crystal  space group  case  functional  remark  result
SbGa₃P₂As₂  P3m1  at 4 GPa  WC  -  computed electronic band gap 0.00 eV
TaNbP2  Pmm2  +1.5% biaxial strain in the (010) plane  PET-OMat-S (machine-learned potential)  -  energy difference ΔE with respect to the unstrained lattice 6.742 meV per atom; average in-plane stress (tensile positive) 4.402 GPa
LuZrGe  P4/nmm  -  LDA  -  DOS near EF (about ±0.2 eV) 0.747 states/eV per atom
CdZnO2  I-42d  -  r2SCAN  -  mean atomic volume 13.8 Å3/atom
Ti₂NbAlC₂ (titanium niobium aluminum carbide)  P6₃mc  -  PBEsol  -  bulk resistivity at room temperature 34.6 uOhm cm
InLu₃C₆N₁₂  R3  -  HSE06  -  computed electronic band gap 4.63 eV
Sc2Ru2Al  Immm  +1.6% biaxial strain in the (001) plane  LDA  -  DOS near EF (about ±0.2 eV) 0.646 states/eV per atom
Cr₂MoVN₄ (chromium molybdenum vanadium nitride)  P3m1  -  HSE06  -  DOS near EF (about ±0.2 eV) 0.327 states/eV per atom
PtCs₂Cl₂Br₂  Pmm2  biaxial ε∥ = -1%, (001) plane  PET-OMAD-S (machine-learned potential)  -  softest optical mode frequency at q = 0 (negative if unstable) 50.27 cm⁻¹
Zn₃HgSeS₃  Pmm2  -  PBEsol  doubtful  static dielectric constant 11.8
AlLaAgIn  F-43m  -  BEEF-vdW  -  formation energy from the elements -0.24 eV per atom
SnHg₂SiAs₄  I4̄  biaxial ε∥ = -1%, (001) plane  PBEsol  -  energy difference ΔE with respect to the unstrained lattice 1.202 meV per atom; average in-plane stress (tensile positive) -0.730 GPa